1. MoBS$_{3}$ (space group P-3m1, no. 164): DD-r²SCANH with spin-orbit coupling calculated band gap E$_{g}$ 1.6 eV
2. Rh$_{3}$Sn$_{2}$Bi (space group P-62m, no. 189): r²SCAN volume 20 Å³ per atom
3. KPt$_{2}$Se$_{3}$ (space group R-3m, no. 166): optB86b-vdW E$_{f}$ -0.6 eV per atom
4. Sr$_{4}$Ir$_{6}$O$_{19}$ (space group I23, no. 197), wavelength: 633, thickness: 10: r²SCAN optical reflectance for 633 nm light 45 %, plasmonic quality factor −ε$_{1}$/ε$_{2}$ at 633 nm 0.79, L* 45, a* (redness/greenness) 48, b* 2, CIELAB chroma 49
5. Li2ThWN4 (space group Pc): r²SCAN E$_{f}$ -1.1 eV per atom
6. HfW24O50 (space group P3): r²SCAN+U bulk modulus B 246 GPa
7. TiV2O7 (space group P1): r²SCAN+U, of the electrons alone, at long wavelengths optical birefringence 0.253, refractive index 2.434
8. BiGaO3 (space group R3c): DD-r²SCANH with spin-orbit coupling calculated band gap E$_{g}$ 4.4 eV